nickel in the core of the Σ = 19 (116)[1-10] symmetric tilt CSL boundary in bcc molybdenum, boundary loaded with 1.63 solute atoms per nm²; RPBE (remark: the same calculation in r2SCAN missed its lab check); segregation energy at the most stable site, relative to the most stable site in bulk Mo (negative = bound): -1.51 eV
gaseous GeCl2(StBu), name: (tert-butanethiolato)dichlorogermanium; ωB97M-V//ωB97X-D3(BJ) (remark: not checked against measurements); adiabatic ionization potential: 7.36 eV
amorphous In-Ga-Zn oxide (In:Ga:Zn = 5:1:3), O atom (neighbours Zn at 2.07 Å (which has 4 O), In at 2.09 Å (6 O), In at 2.11 Å (6 O), In at 2.20 Å (5 O); 2.5 Å from the defect) at interstitial H (charge -1; as H on metal; nearest metals Zn at 1.7 Å, In at 2.0 Å, In at 3.0 Å, Zn at 3.1 Å and In at 3.5 Å); r2SCAN (remark: not checked against measurements; a learned potential made the glass; usually not the lowest form at this charge; without the cell's charged background, about 0.2 eV higher per unit of positive charge; with the core hole its sign may differ); initial-state chemical shift of the O 1s binding energy from its mean in the defect-free film: -0.63 eV; initial-state oxygen 1s core-electron binding energy minus that of the same atom without the defect: -0.56 eV
clean Ru(0001) surface, reaction Hf(NEtMe)4 → Hf(NEtMe)3* + NEtMe* (Hf(NEtMe)4 = tetrakis(ethylmethylamido)hafnium) at a full inhibitor layer of acetic acid (bound by AcOH → C2H3O2* + ½ H2; 7.6 per nm²), less one molecule per cell,, supercell area of 1.57 nm²; r²SCAN+rVV10 (remark: not checked against measurements; from a constrained structure, not a true saddle); apparent barrier (transition state vs. separated reactants): 2.86 eV; activation barrier relative to the adsorbed state: 3.61 eV; transition-state energy difference between the inhibited and uninhibited surfaces (inhibited − uninhibited, each at its best site): 5.95 eV
Mg atom adsorbed on divacancy-defective free-standing graphene; rev-vdW-DF2 on r²SCAN+rVV10 geometries (remark: the same calculation in r2SCAN+rVV10 missed its lab check); adsorption energy at the most stable site, relative to the isolated atom (positive = bound): 1.09 eV; saddle-point energy for permeation relative to the free atom: -0.62 eV; energy relative to an adatom on the pristine sheet at its deepest site: -0.94 eV; energy of the penetration transition state referenced to the adatom on the pristine sheet: -0.46 eV
SiCl3N(CH3)2(a) → N(CH3)2(a) + SiCl3(a) at the Si-terminated WSi2(112) surface, tetragonal polymorph; optB88-vdW//rev-vdW-DF2 (remark: not checked against measurements); reaction energy relative to isolated adsorbed species, without coadsorbate interactions: -0.95 eV
SiCH2CHCH2* dissociation to CH2CHCH2* + Si* at the Si-terminated NiSi2(111) surface; RPBE//rev-vdW-DF2 (remark: not checked against measurements); reaction energy relative to isolated adsorbed species, without coadsorbate interactions: -0.12 eV
Lu–Hf pair (neutral atoms, isolated), head-on impact, CM-frame energies, lowest electronic state obtained; scalar-relativistic ωB97M-V (remark: not checked against measurements); apsis of the collision at 300 eV: 0.969 Å; apsis of the collision at 1000 eV: 0.746 Å; apsis of the collision at 3000 eV: 0.569 Å
dimerized Si(100) (2×1) fully covered by OH/H pairs, one per dimer, with the OH groups in line along one side of the row, B atom (bonded to 3 H, and to O of the surface) of intact adsorbed BH3, adsorption density 0.85 nm⁻²; r²SCAN ΔSCF on r²SCAN+rVV10 geometries (remark: not checked against measurements); B 1s core-level shift with respect to B bound to 3 H atoms in gaseous BH3: -4.37 eV; initial-state term of ΔE_B(B 1s) relative to B attached to 3 H in BH3 gas: -1.43 eV; core-hole screening part of the B 1s CLS relative to B coordinated to 3 H in an isolated BH3 molecule: -2.94 eV
amorphous HfO2 surface bearing 6.7 OH groups per nm², reaction [C4H9O3P]H* + MoO2Cl2 → [C4H9O3P]MoO2Cl* + HCl at a full inhibitor layer of butylphosphonic acid (bound by BuPO3H2 + OH* → PC4H10O3* + H2O; 3.3 per nm²), lateral cell area 1.19 nm², under 10 Pa of gas; transition-state theory on optB88-vdW//r²SCAN+rVV10 (remark: not checked against measurements; an unconfirmed saddle; one patch of a glass that a learned potential made; the separated products may be too high; with estimated vibrations); base-10 logarithm of the per-site net rate in s⁻¹ at 250 °C, assuming no competing reactions: -1.4; base-10 logarithm of the per-site net rate in s⁻¹ at 400 °C, assuming no competing reactions: -1.2; base-10 logarithm of the per-site net rate in s⁻¹ at 550 °C, assuming no competing reactions: -1.1
amorphous In-Ga mixed oxide with a molar In-to-Ga ratio of 3:1, O atom (bonded to 2 In and 1 Ga; 3.73 Å from the defect) at an O vacancy holding one H (charge +1; as H on metal; the missing O was bonded to 1 In and 2 Ga; nearest metals Ga at 2.1 Å, In at 2.3 Å, Ga at 2.7 Å, Ga at 3.3 Å and In at 3.5 Å); r2SCAN (remark: such values missed their lab check; a learned potential made the glass); electric quadrupole coupling constant C_Q of the O-17 nucleus: 4.54 MHz; η_Q: 0.55
clean antimony-terminated silicon (001) surface, 2×1, neutral P atom on Si's site, surface supercell of 2.36 nm²; rev-vdW-DF2//r²SCAN+rVV10 (remark: r2SCAN+rVV10 missed its lab check); layer-9-to-layer-2 segregation energy, negative values favour segregation: 0.04 eV; E_seg, 9th → 3rd layer, between dimer rows (negative if favorable): 0.17 eV; segregation energy from layer 9 to layer 4 (between dimer rows), negative if favorable: 0.12 eV; E_seg(9→4), site below a dimer row, negative = favourable: -0.08 eV; layer-9-to-layer-6 segregation energy, negative values favour segregation: -0.01 eV
zinc-blende aluminium arsenide (F-43m), tungsten substituting for aluminum (W_Al); r2SCAN; distance between W and its nearest neighbor As in the +1 charge state: 2.48 Å; tungsten displacement from the lattice site in the +1 charge state: 0.05 Å
indium gallium zinc oxide (InGaZnO4) (P2/m), fluorine–fluorine defect pair (F_i–F_O), cation-ordered cell, minimum-energy defect configuration for every charge state; HSE06 (remark: its two charges lie on unlike sites or axes; not checked against measurements); (+/0) charge transition level above the VBM: 0.51 eV; ∂(ε(+1/0) − E_VBM)/∂P: -15 meV/GPa; d[E_C − ε(+1/0)]/dP: 38 meV/GPa
Pbca Hf0.5Zr0.5O2 doped with Mo on 12.5% of cation sites, charge-compensated by vacancies on 6.25% of cation sites, zero stress, one Zr14Hf12Mo4O64 special quasirandom structure (SQS); LDA (remark: not checked against measurements); calculated bandgap energy (counting any defect levels): 1.7 eV
CH2N(a) → CH2(a) + N(a) on the Ir(111) facet; rev-vdW-DF2; length of the breaking C-N bond in the transition state: 1.99 Å; ν_imag of the transition state (magnitude, slab frozen): 497 cm⁻¹; net Bader charge of the adsorbate at the transition state: -0.66 e; zero-point vibrational energy correction to the forward reaction barrier: -0.10 eV
rutile-type TiO2 with 1 Gd and 1 Ta substituted on the Ti sublattice per 8-formula-unit cell, relaxed to zero stress, lowest-energy configuration sampled, SG P1; DD-PBE0 on r²SCAN+rVV10 geometries (remark: not checked against measurements; 4f levels left out); calculated bandgap energy: 3.5 eV
reaction AlCpCl2* → AlCpCl* + Cl* on Al/Ni-terminated NiAl(110); harmonic transition-state theory on RPBE//rev-vdW-DF2; log10 of the forward rate coefficient in s⁻¹ at 200 °C: 8.6; log10 of the forward rate coefficient in s⁻¹ at 300 °C: 9.4; log10 of the forward rate coefficient in s⁻¹ at 400 °C: 9.9; log10 k_b (s⁻¹ per site, unit coverages) at 300 °C: 11.1; log10 of the reactive uptake coefficient per gas-surface collision at T = 300 °C: -5.5
tetragonal (P42/nmc) HfO2 with Co on 3.12% of the cation sites and compensating vacancies on 1.56% of the O sites, stress-free, one quasi-random Hf31CoO63 cell; r²SCAN+rVV10 (remark: the cell is held, and may deform if free); effective polar vibrational mode frequency: 145 cm⁻¹
gaseous TaI2, name: tantalum diiodide; binary-encounter-Bethe (BEB) theory on Hartree-Fock orbitals with an ωB97M-V threshold (remark: not checked against measurements; Hartree-Fock's electronic state may differ from DFT's; a ground state's spin is unsure); ⟨σ_ion v⟩ for Maxwellian electrons at kT_e = 2 eV: 1.4e-15 m³/s; ⟨σ_ion v⟩ for Maxwellian electrons at kT_e = 3 eV: 8.3e-15 m³/s; ⟨σ_ion v⟩ for Maxwellian electrons at kT_e = 5 eV: 4.1e-14 m³/s; ⟨σ_ion v⟩ for Maxwellian electrons at kT_e = 10 eV: 1.6e-13 m³/s
amorphous In-Ga mixed oxide with a molar In-to-Ga ratio of 1:2, Ga atom (bonded to 4 O; 2.41 Å from the defect) at an O vacancy holding two H (charge +2; as one H on metal and a hydroxyl; the missing O was bonded to 4 Ga; nearest metals Ga at 1.8 Å, Ga at 2.0 Å, Ga at 2.2 Å, Ga at 2.2 Å and Ga at 3.3 Å); LAK on r²SCAN geometries (remark: such values missed their lab check; a learned potential made the glass); C_Q(⁷¹Ga): 29.2 MHz
cubic gallium(III) arsenide, hydrogen–silicon defect pair (H_i–Si_As), charge 0, nearly C3v symmetry, local vibrational mode: the 2nd highest of 6, an asymmetric Ga-Si-Ga stretch; HSE06 at r²SCAN's lattice; harmonic wavenumber for a supercell of 64 lattice sites with single-k-point sampling: 419 cm⁻¹
glassy Zr2Al2O7, reaction Zr-O + H2O → Zr-OH + H-O of one molecule with one Zr-O bond, site-averaged over 2 representative bonds; r²SCAN on r²SCAN+rVV10 geometries (remark: barely checked against measurements; a learned potential made the glass; probably about 0.2 eV too low, to judge by coupled cluster on molecules; the search is unsure in glasses with a metal; many such bonds gave no path; the molecule may have easier ways to react; at some sites the attacked bond doesn't fully break; a higher saddle may lie on the way; at some sites a higher saddle may lie on the way); transition-state energy relative to the gas-phase molecule and pristine glass: 2.27 eV
aqueous Si–C hydrolysis by H2O in SiC or SiCO modeled as a Si(OH)3-CH(SiH3)2 cluster, 3 additional explicit water molecules, pure water, associative mechanism; r²SCAN-D4/SMD//B3LYP-D4 (remark: this method missed its lab check; in ωB97M-V/SMD it lies below a neighboring minimum, so is no barrier from that side); Gibbs free energy of the first transition state (Si-O bond formation and 2 H transfers) relative to the separated reactants at 25 °C: 83.7 kJ/mol
reaction Rh(acac)(CO)2* → Rh(CO)2* + acac* on Rh(111) precovered with 23.5 B per nm², 1.57 nm² cell, acac: acetylacetonate; optB88-vdW//rev-vdW-DF2 (remark: the same calculation in rev-vdW-DF2 missed its lab check on clean surfaces' barriers; the layer has a lower arrangement that the search missed; the saddle has no imaginary mode on a rigid slab; the surface itself rearranges; the search may have missed a lower arrangement of the layer); transition-state level on the energy profile, with the gas-phase reactant as zero: -1.73 eV
gaseous c-C4F6, name: hexafluorocyclobutene; r²SCAN-D4//ωB97X-D3(BJ) (remark: not checked against measurements); vertical photodetachment energy of the anion: 2.19 eV
amorphous Si3N4 with 4.3 NH2 and 4.3 NH per nm², carrying the product of N-H* + Ru(EtCp)2 → N-Ru(EtCp)* + EtCpH, H2 adsorbed, lateral cell area 1.16 nm², under 10 Pa of gas; transition-state theory on rev-vdW-DF2//r²SCAN+rVV10 (remark: not checked against measurements; one patch of a glass that a learned potential made; the precursor's own reaction is doubtful; the slab has a lower form); log₁₀ of the equilibrium fractional surface coverage of the undissociated molecule at 250 °C, reactions excluded: -7.7
the reaction C2H6* → C2H5* + H* on Al-terminated θ-CuAl2(001); rev-vdW-DF2 (remark: this method missed its lab check); energy barrier for the surface reaction from the adsorbed initial state: 1.36 eV; transition-state level on the energy profile, with the gas-phase reactant as zero: 1.16 eV
the gas-phase dissociative ionization e⁻ + HfCp2Me → HfCpMe⁺ + Cp + 2 e⁻; B2GP-PLYP-D3(BJ)//ωB97X-D3(BJ) (remark: not checked against measurements); thermodynamic energy threshold E_thr at 0 K: 10.87 eV
hydroxyl-covered monoclinic ZrO2(-111) with a bridging OH density of 4.5 × 10¹⁴ cm⁻², C atom (in C3H9Si; bonded to 3 H and Si; one of 3 alike) of reacted SiMe3Cl (split into C3H9Si (on O) and Cl (on Zr)), adsorption density 0.75 nm⁻²; r²SCAN on r²SCAN+rVV10 geometries (remark: other products may be lower); Bader effective charge of carbon in the ground state: -0.79 e; C Bader charge (core-hole state, incl. hole charge): -1.41 e; ΔN_Bader of the adsorbate (core-hole state minus ground state, overestimates charge transfer): 0.10; spread of the C 1s initial-state shifts across like atoms (highest minus lowest): 0.26 eV
amorphous Al2O3/amorphous In3GaZn2O8 heterostructure, model's only O atom bonded to two Ga and one Zn in the amorphous In3GaZn2O8 in a stack; PBEsol on HSE06 geometries (remark: atoms' shifts narrowly missed their lab check; one small model of the interface); initial-state O 1s core-level shift relative to the mean line inside amorphous In3GaZn2O8: -0.13 eV
antipolar orthorhombic Pbca HfO2 with an uncompensated oxygen-vacancy concentration of 3.12% of O sites, σ = 0, Hf32O62 supercell; r²SCAN+rVV10; ECN of Hf: 6.6; d_mean(Hf), bond length: 2.130 Å; ECN of O: 3.4; d_mean(O), bond length: 2.129 Å